According to r2SCAN+rVV10, bis(acetylacetonato)dioxomolybdenum adsorbed on beta-Si₃N₄ (0001) with 6.0 OH and 6.0 NH groups per nm² (simulation cell cross-section 1.50 nm²) (remark: the slab has a lower form) has a shortest distance from the molecule's O to the surface's H of 1.84 Å and a net Bader charge of the adsorbed molecule of 0.03 e.
According to r2SCAN+rVV10, Mo(CO)6 adsorbed on a full inhibitor layer of pivalic acid (bound by tBuCOOH + OH* → C5H9O2* + H2O; 3.6 per nm²), less one molecule per cell, on amorphous Al₂O₃ surface bearing 7.2 OH groups per nm² (simulation cell cross-section 1.11 nm²) (remark: one patch of a glass that a learned potential made; the slab has a lower form) has a shortest distance from the molecule's O to the surface's H of 2.51 Å, a height of the precursor's Mo above the undisturbed layer's top heavy atom of 1.9 Å and a net Bader charge of the adsorbed molecule of -0.02 e.
At the r2SCAN+rVV10 level, trimethoxy(propyl)silane adsorbed on AlN(0001) surface terminated by NH₂ on three quarters of the top Al and by NH₃ on the remaining quarter (simulation cell cross-section 1.00 nm²) (remark: the polar slab has an unscreened field) shows a shortest distance from the molecule's O to the surface's H of 2.36 Å and a net Bader charge of the adsorbed molecule of -0.02 e.
At the r2SCAN+rVV10 level, Hf(NO3)4 adsorbed on a full inhibitor layer of acetic acid (bound by AcOH + OH* → C2H3O2* + H2O; 3.4 per nm²), less one molecule per cell, on amorphous SiO₂ surface bearing 4.1 OH groups per nm² (simulation cell cross-section 1.45 nm²) (remark: one patch of a glass that a learned potential made; the slab has a lower form) shows a shortest distance from the molecule's O to the surface's H of 2.22 Å, a shortest distance from the molecule's Hf to an inhibitor's O of 2.19 Å, a height of the precursor's Hf above the undisturbed layer's top heavy atom of 0.6 Å and a net Bader charge of the adsorbed molecule of -0.12 e.